Calculated properties

* Gd₄Al₄O₁₁ (P1): r2SCAN meta-GGA computed energy gap 1.24 eV
* TmHO (F-43m): HSE06 hybrid DFT (remark: 4f levels left out) computed energy gap 5.10 eV
* Sr₂AgIn₈ (P4/mmm): r2SCAN meta-GGA computed energy gap 0.00 eV
* C₁₅H₁₅N₃S (P-1): r²SCAN+rVV10 computed energy gap 2.64 eV
* dysprosium oxysulfate (C2/c): HSE06 hybrid DFT (remark: 4f levels left out) computed energy gap 7.09 eV
* CeScBr₆ (P-31m): HSE06 hybrid DFT computed energy gap 3.48 eV
* K2NaRhCl6 (P-3m1): HSE06 hybrid DFT computed energy gap 3.43 eV
* MgNi2TeO6 (P21/c): r²SCAN+U computed energy gap 3.03 eV
* Mn3Cr3W2O16 (P1): r²SCAN+U computed energy gap 0.77 eV
* LiTi₂O₄ (P2/m): r²SCAN+U computed energy gap 0.00 eV
* Ba₃Nb₂O₂(PO₄)₄ (P-1): HSE06 hybrid DFT computed energy gap 4.90 eV
* LuInO₃ (Pnma): HSE06 hybrid DFT computed energy gap 4.11 eV